Calculated properties

rev-vdW-DF2 predicts that dissociation of adsorbed HF into adsorbed F and H on Si-terminated ZrSi₂(021), lattice axes ordered c < a < b has a breaking F-H bond distance at the TS of 1.12 Å, an imaginary frequency of the transition state (magnitude, rigid slab) of 433 cm-1, a q_ads(TS), net Bader charge of -0.35 e and a change in forward activation energy on including zero-point energy of -0.08 eV.